Calculated properties

* bare α-quartz SiO2(0001), closed by siloxane bridges, band of the C-H stretch of CH3 bonded to N (one mode per cell) at the reacting site after the step Hf(NEtMe)4 → Hf(NEtMe)3* + NEtMe*, 1.4 nm² cell: r2SCAN+rVV10 (remark: not checked against measurements; the product may have lower forms) surface-normal component of the infrared intensity per cell 12 km/mol
* otherwise H-covered Si(111), band of the Si-Ge stretch of GeH3 bonded to Si (mixed with the motion of the slab's own bonds; one mode per cell) at the reacting site after the step GeH4(g) → GeH3* + H* (at two neighbouring top atoms (bare Si and bare Si)), 1.2 nm² cell: PBEsol (remark: not checked against measurements; the product may have lower forms; less sure, as it couples to atoms that were held) surface-normal component of the infrared intensity per cell 0.1 km/mol